amorphous InGaZnO4, O atom (bonded to 3 Ga and 1 Zn; 2.65 Å from the defect) at an O vacancy holding one H (charge +1; as H on metal; the missing O was bonded to 1 In, 2 Ga and 1 Zn; nearest metals Ga at 1.9 Å, Zn at 2.1 Å, In at 2.3 Å, Ga at 2.5 Å and Ga at 2.9 Å) by HSE06 on r2SCAN geometries (remark: such values missed their lab check; a learned potential made the glass) => C_Q(¹⁷O) -3.12 MHz
regular Zn-O bond near the a-HfO2/a-InGaZn4O7 interface, 0.2 Å into the amorphous HfO2 from interface 1, total charge 0, reaction: Zn-O + H2 → Zn-H + H-O by r2SCAN (remark: one path at one site in one model; an end point may not be fully relaxed; not checked against measurements) => ΔETS vs. neutral site + H2(g) 2.14 eV, relative energy of the final state (zero: separated neutral site and H2 gas molecule) 1.15 eV
the Hf adatom on Hf/Si-terminated C49 HfSi2(001), ideal cut by r2SCAN (remark: not checked against measurements; its lowest form is Hf on Si's site plus Si adatom; uses lower magnetic states in which it wasn't relaxed; this ideal face wouldn't be stable in equilibrium) => effective formation energy at 300 °C relative to the stoichiometric bulk crystal 2.25 eV
gaseous tris(methylcyclopentadienyl)yttrium (Y(MeCp)3), C atom (bonded to 3 H and C; one of 3 alike), isolated molecule by RPBE ΔSCF on r2SCAN+rVV10 geometries (remark: its lab check passed, but lacked some of these elements) => C 1s BE (vs. E_vac, one-point calibration to experiment) 290.49 eV, EB(C 1s) − EB(C 1s of C bonded to 4 H in gas-phase CH4) -0.36 eV
(2×1) Si(100) with F on every dimer atom, one each, etch step (*Si)2(*SiF)Si• + BCl3(g) → (*Si)2(*SiF)SiCl + BCl2(g) (the dangling bond taking Cl from BCl3), 1.18 nm² cell by RPBE//r2SCAN+rVV10 (remark: not checked against measurements) => reaction energy at infinite separation of both reactants and products 1.03 eV
a-InGaZnO (In:Ga:Zn = 4:2:3), O atom (bonded to 1 In, 1 Ga and 1 Zn; 2.67 Å from the defect) at interstitial H (charge -1; as H on metal; nearest metals Zn at 1.7 Å, Zn at 1.8 Å, In at 2.4 Å, In at 3.2 Å and Ga at 3.2 Å) by r2SCAN (remark: not checked against measurements; a learned potential made the glass; usually not the lowest form at this charge; includes a lasting rearrangement of the glass; without the cell's charged background, about 0.2 eV higher per unit of positive charge; with the core hole its sign may differ) => initial-state O 1s core-level shift (CLS) from the mean O binding energy in the defect-free film 0.01 eV, initial-state O 1s core-level shift (CLS) from the same atom's binding energy in the pristine structure -0.14 eV
gaseous FeOBr, name: bromooxoiron by ωB97X-D3(BJ) => interatomic distance d(Fe-O) 1.632 Å, interatomic distance d(Fe-Br) 2.302 Å, θ(Br–Fe–O) 180 deg
amorphous SiO2 surface bearing 4.1 OH groups per nm², reaction O-H* + SiH2I2 → O-SiHI2* + H2, 1.45 nm² cell, gas at 10 Pa by transition-state theory on ωB97M-V//r2SCAN+rVV10 (remark: r2SCAN+rVV10 missed its lab check on sticking probabilities; one patch of a glass that a learned potential made; the slab has a lower form; with estimated vibrations) => log10(k/s⁻¹) from the adsorbed state at 250 °C -2.7